Computed values

Crystal; Case; Method; Remark; Result
bare (100) face of TiN; "reaction Ru(PhEt)(Et-chd) → Ru(PhEt)* + Et-chd* (Ru(PhEt)(Et-chd) = (1-ethyl-1,4-cyclohexadiene)(ethylbenzene)ruthenium) at a full inhibitor layer of bis(dimethylamino)dimethylsilane (bound by SiMe2(NMe2)2 → SiC4H12N* + C2H6N*; 1.1 per nm²), less one molecule per cell,, 1.78 nm² supercell, gas pressure 10 Pa"; transition-state theory on optB88-vdW//r2SCAN+rVV10; "not checked against measurements; from a constrained structure, not a true saddle; its electronic state is in doubt; with estimated vibrations"; "Arrhenius activation energy of the reaction from the adsorbed state (250 °C) 0.70 eV; log10 of the rate constant of the reaction from the adsorbed state in s⁻¹ (250 °C) 6.4; log10 of the reverse rate constant in s⁻¹ (250 °C) -3.0; log10 of the reaction probability per collision (250 °C) -0.1"
Si(100)-(2×1) with H-Si-Si-H surface dimers (one H per dimer atom); "reaction [C4H9O3P]H* + MoO2Cl2 → [C4H9O3P]MoO2Cl* + HCl at a full inhibitor layer of butylphosphonic acid (bound by BuPO3H2 + H* → PC4H10O3* + H2; 5.1 per nm²), 1.18 nm² supercell, gas pressure 10 Pa"; transition-state theory on HSE06-D3(BJ)//r2SCAN+rVV10; "not checked against measurements; from a constrained structure, not a true saddle; the products lie above the transition state; with estimated vibrations"; "Arrhenius activation energy of the reaction from the adsorbed state (400 °C) 1.50 eV; log10 of the rate constant of the reaction from the adsorbed state in s⁻¹ (400 °C) 1.1; log10 of the reaction probability per collision (400 °C) -13.8"
native oxide of molybdenum, modeled as amorphous MoO₃ with 4.1 OH per nm²; "reaction O-H* + MoO2Cl2 → O-MoO2Cl* + HCl at a full inhibitor layer of butanethiol (bound by BuSH + OH* → C4H9S* + H2O; 4.1 per nm²), less one molecule per cell,, 1.46 nm² supercell, gas pressure 10 Pa"; transition-state theory on r2SCAN+rVV10; "not checked against measurements; one patch of a glass that a learned potential made; with estimated vibrations"; "Arrhenius activation energy of the reaction from the adsorbed state (400 °C) 0.85 eV; log10 of the prefactor of the reaction from the adsorbed state in s⁻¹ (400 °C) 13.2; log10 of the rate constant of the reaction from the adsorbed state in s⁻¹ (400 °C) 6.8; log10 of the reverse rate constant in s⁻¹ (400 °C) 12.8; log10 of the reaction probability per collision (400 °C) -3.4"
amorphous Si3N4 with 4.3 NH2 and 4.3 NH per nm²; "reaction [C2H2N3]* + Ru(tmm)(CO)3 → [C2H2N3]Ru(tmm)(CO)2* + CO (Ru(tmm)(CO)3 = tricarbonyl(trimethylenemethane)ruthenium) at a full inhibitor layer of 1,2,4-triazole (bound by triazole + NH2* → C2H2N3* + NH3; 3.4 per nm²), less one molecule per cell,, 1.16 nm² cell, gas at 10 Pa"; transition-state theory on HSE06-D3(BJ)//r2SCAN+rVV10; "not checked against measurements; from a constrained structure, not a true saddle; its edge-sharing tetrahedra may be unusually reactive; one patch of a glass that a learned potential made; the slab has a lower form; with estimated vibrations"; "Arrhenius activation energy of the reaction from the adsorbed state (250 °C) 1.12 eV; log10 of the rate constant of the reaction from the adsorbed state in s⁻¹ (250 °C) 2.7; log10 of the reverse rate constant in s⁻¹ (250 °C) 10.5; log10 of the reaction probability per collision (250 °C) -8.2"
amorphous Al₂O₃ surface with an OH density of 7.2 nm⁻²; "reaction O-H* + MoF6 → O-MoF5* + HF at a full inhibitor layer of acetic acid (bound by AcOH + OH* → C2H3O2* + H2O; 5.4 per nm²), 1.11 nm² supercell, gas pressure 10 Pa"; transition-state theory on rev-vdW-DF2//r2SCAN+rVV10; "not checked against measurements; from a constrained structure, not a true saddle; its electronic state is in doubt; one patch of a glass that a learned potential made; the constraint may raise the top; the reference layer relaxed to a lower form; the slab has a lower form; the true top may be higher; with estimated vibrations"; "Arrhenius activation energy of the reaction from the adsorbed state (400 °C) 2.86 eV; log10 of the rate constant of the reaction from the adsorbed state in s⁻¹ (400 °C) -8.2; log10 of the reaction probability per collision (400 °C) -25.2"
amorphous InGaZnO₄ surface with an OH density of 6.9 nm⁻²; reaction OH* + aniline → NHPh* + H2O, 1.16 nm² supercell, gas pressure 10 Pa; transition-state theory on optB88-vdW//r2SCAN+rVV10; "r2SCAN+rVV10 missed its lab check on sticking probabilities; one patch of a glass that a learned potential made; the slab has a lower form"; "Arrhenius activation energy of the reaction from the adsorbed state (250 °C) 0.58 eV; log10 of the rate constant of the reaction from the adsorbed state in s⁻¹ (250 °C) 7.7; log10 of the reverse rate constant in s⁻¹ (250 °C) 11.9; log10 of the reaction probability per collision (250 °C) -4.0"
amorphous Ta₂O₅ surface with an OH density of 4.7 nm⁻²; "reaction O-H* + Ru(EtCp)2 → O-Ru(EtCp)* + EtCpH (Ru(EtCp)2 = bis(ethylcyclopentadienyl)ruthenium) at a full inhibitor layer of trimethoxy(propyl)silane (bound by Si(nPr)(OMe)3 + H* → SiC5H13O2* + CH4O; 1.6 per nm²), less one molecule per cell,, 1.27 nm² supercell, gas pressure 10 Pa"; transition-state theory on ωB97M-V//r2SCAN+rVV10; "not checked against measurements; from a constrained structure, not a true saddle; one patch of a glass that a learned potential made; the slab has a lower form; with estimated vibrations"; "Arrhenius activation energy of the reaction from the adsorbed state (250 °C) 1.11 eV; log10 of the rate constant of the reaction from the adsorbed state in s⁻¹ (250 °C) 1.3; log10 of the reverse rate constant in s⁻¹ (250 °C) 10.3; log10 of the forward rate per site in s⁻¹, ignoring the reverse reaction (250 °C) -2.3"
clean Ru(0001); "reaction HfCp(NMe2)3 → C11H22HfN3* + H* (by C-H scission; HfCp(NMe2)3 = (cyclopentadienyl)tris(dimethylamido)hafnium) at a full inhibitor layer of N,N-dimethylaniline (bound by PhNMe2 → C8H10N* + ½ H2; 1.9 per nm²), 1.57 nm² supercell, gas pressure 10 Pa"; transition-state theory on rev-vdW-DF2//r2SCAN+rVV10; "not checked against measurements; with estimated vibrations"; "Arrhenius activation energy of the reaction from the adsorbed state (250 °C) 1.21 eV; log10 of the rate constant of the reaction from the adsorbed state in s⁻¹ (250 °C) -3.3; log10 of the reaction probability per collision (250 °C) -17.0"
amorphous TiO₂ surface with an OH density of 4.1 nm⁻²; "reaction [C5H7O2]* + Ru(tmm)(CO)3 → [C5H7O2]Ru(tmm)(CO)2* + CO (Ru(tmm)(CO)3 = tricarbonyl(trimethylenemethane)ruthenium) at a full inhibitor layer of acetylacetone (enol) (bound by Hacac + OH* → C5H7O2* + H2O; 2.0 per nm²), 1.46 nm² supercell, gas pressure 10 Pa"; transition-state theory on rev-vdW-DF2//r2SCAN+rVV10; "not checked against measurements; one patch of a glass that a learned potential made; with estimated vibrations"; "Arrhenius activation energy of the reaction from the adsorbed state (250 °C) 1.82 eV; log10 of the rate constant of the reaction from the adsorbed state in s⁻¹ (250 °C) -4.8; log10 of the reverse rate constant in s⁻¹ (250 °C) 9.7; Arrhenius activation energy of desorption of the gaseous product (250 °C) 0.11 eV; log10 of the rate constant of desorption of the gaseous product in s⁻¹ (250 °C) 11.5; log10 of the reaction probability per collision (250 °C) -16.8"
amorphous SiO₂ surface with an OH density of 4.1 nm⁻²; "reaction O-H* + Ru(EtCp)(dmpd) → O-Ru(EtCp)* + Hdmpd (Ru(EtCp)(dmpd) = (2,4-dimethylpentadienyl)(ethylcyclopentadienyl)ruthenium) at a full inhibitor layer of trimethoxy(propyl)silane (bound by Si(nPr)(OMe)3 + H* → SiC5H13O2* + CH4O; 2.8 per nm²), less one molecule per cell,, 1.45 nm² supercell, gas pressure 10 Pa"; transition-state theory on HSE06-D3(BJ)//r2SCAN+rVV10; "not checked against measurements; one patch of a glass that a learned potential made; the slab has a lower form; with estimated vibrations"; "Arrhenius activation energy of the reaction from the adsorbed state (250 °C) 1.13 eV; log10 of the rate constant of the reaction from the adsorbed state in s⁻¹ (250 °C) 1.7; log10 of the reverse rate constant in s⁻¹ (250 °C) 12.8; Arrhenius activation energy of desorption of the gaseous product (250 °C) 1.02 eV; log10 of the rate constant of desorption of the gaseous product in s⁻¹ (250 °C) 9.8; log10 of the reaction probability per collision (250 °C) -12.3"
Cu2O(100) with 5.6 bridging OH per nm² (a model of copper's native oxide); "reaction Ru(tmm)(CO)3 → Ru(tmm)(CO)2* + CO (Ru(tmm)(CO)3 = tricarbonyl(trimethylenemethane)ruthenium) at a full inhibitor layer of 3-hexyne (bound by hexyne + H* → C6H11*; 2.8 per nm²), 1.43 nm² cell, gas at 10 Pa"; transition-state theory on HSE06-D3(BJ)//r2SCAN+rVV10; "not checked against measurements; a higher saddle may lie on the way; an unconfirmed saddle; with estimated vibrations"; "Arrhenius activation energy of the reaction from the adsorbed state (250 °C) 2.78 eV; log10 of the rate constant of the reaction from the adsorbed state in s⁻¹ (250 °C) -14.4; log10 of the reaction probability per collision (250 °C) -28.8"
Ge(100)-(2×1), with one H on each dimer atom; reaction Ge-H* + BCl3 → Ge-Cl* + BHCl2, 1.28 nm² cell, gas at 10 Pa; transition-state theory on HSE06-D3(BJ)//r2SCAN+rVV10; r2SCAN+rVV10 missed its lab check on sticking probabilities; "Arrhenius activation energy of the reaction from the adsorbed state (250 °C) 0.47 eV; log10 of the rate constant of the reaction from the adsorbed state in s⁻¹ (250 °C) 8.1; log10 of the reverse rate constant in s⁻¹ (250 °C) 7.4; log10 of the reaction probability per collision (250 °C) -5.1"
bare W(110); "reaction [C2H3O2]* + HfCp2Cl2 → Cl* + [C2H3O2]Hf(C5H5)2Cl* (HfCp2Cl2 = dichlorobis(cyclopentadienyl)hafnium) at a full inhibitor layer of acetic acid (bound by AcOH → C2H3O2* + ½ H2; 7.4 per nm²), less one molecule per cell,, 1.48 nm² cell, gas at 10 Pa"; transition-state theory on optB88-vdW//r2SCAN+rVV10; "not checked against measurements; a structure isn't fully relaxed; an upper limit; from a constrained structure, not a true saddle; the true top may be higher; with estimated vibrations"; "Arrhenius activation energy of the reaction from the adsorbed state (250 °C) 1.97 eV; log10 of the rate constant of the reaction from the adsorbed state in s⁻¹ (250 °C) -6.9; log10 of the reaction probability per collision (250 °C) -20.3"
amorphous HfO₂ surface with an OH density of 6.7 nm⁻²; "reaction O-H* + Hf(MeCp)2Me(OMe) → O-Hf(MeCp)2(OMe)* + CH4 (Hf(MeCp)2Me(OMe) = methoxo(methyl)bis(methylcyclopentadienyl)hafnium) at a full inhibitor layer of (dimethylamino)trimethylsilane (bound by SiMe3(NMe2) + H* → SiC3H9* + C2H7N; 2.5 per nm²), less one molecule per cell,, 1.19 nm² supercell, gas pressure 10 Pa"; transition-state theory on optB88-vdW//r2SCAN+rVV10; "not checked against measurements; a spectator ligand has slipped on or left its metal; an unconfirmed saddle; one patch of a glass that a learned potential made; with estimated vibrations"; "Arrhenius activation energy of the reaction from the adsorbed state (250 °C) 1.42 eV; log10 of the rate constant of the reaction from the adsorbed state in s⁻¹ (250 °C) -3.2; log10 of the reverse rate constant in s⁻¹ (250 °C) -4.2; log10 of the reaction probability per collision (250 °C) -9.4"
Si₀.₅Ge₀.₅(100)-2×1 surface with one hydrogen atom bonded to each end of every dimer; reaction Si-H* + BuSH → Si-SBu* + H2 (BuSH = butanethiol), 1.22 nm² supercell, gas pressure 10 Pa; transition-state theory on r2SCAN+rVV10; "this method missed its lab check on sticking probabilities; one random arrangement of the alloy"; "Arrhenius activation energy of the reaction from the adsorbed state (250 °C) 1.46 eV; log10 of the prefactor of the reaction from the adsorbed state in s⁻¹ (250 °C) 11.9; log10 of the rate constant of the reaction from the adsorbed state in s⁻¹ (250 °C) -2.2; log10 of the reverse rate constant in s⁻¹ (250 °C) -9.0; log10 of the reaction probability per collision (250 °C) -16.0"
hydroxylated m-ZrO₂(1̄11) with 4.5 bridging OH/nm²; "reaction [C4H8O]H* + MoO2Cl2 → [C4H8O]MoO2Cl* + HCl at a full inhibitor layer of butanal (bound by butanal + H* → C4H9O*; 3.0 per nm²), 1.33 nm² supercell, gas pressure 10 Pa"; transition-state theory on HSE06-D3(BJ)//r2SCAN+rVV10; "not checked against measurements; with estimated vibrations"; "Arrhenius activation energy of the reaction from the adsorbed state (400 °C) 0.34 eV; log10 of the rate constant of the reaction from the adsorbed state in s⁻¹ (400 °C) 10.7; log10 of the reverse rate constant in s⁻¹ (400 °C) 7.8; log10 of the reaction probability per collision (400 °C) 0.0"